DFT results

When Al(hfac)I2 adsorbed on Al/Cu-terminated θ-CuAl2(101) (hfac: hexafluoroacetylacetonate) is calculated with r2SCAN+rVV10//rev-vdW-DF2 (remark: the same calculation in rev-vdW-DF2 missed its lab check; some starts fell apart, so it may be short-lived), the surface binding energy of the adsorbate, Eb (negative if bound) is -2.07 eV and the formation energy w.r.t. solid Al and HI, H2O, CH4, HF and H2 gases is 4.61 eV.